First-principles data

Li₂CrCO₇P [P2₁, No. 4]
functional: derived from Berry phases under strain for piezoelectricity (r2SCAN+U, with HSE06's ε∞)
sensing figure of a clamped film: 3.7 GV/m

Zn3MnS4 [I-42m]
functional: derived from Berry phases under strain for piezoelectricity (r2SCAN+rVV10, with HSE06's ε∞)
sensing figure of a clamped film: 2.5 GV/m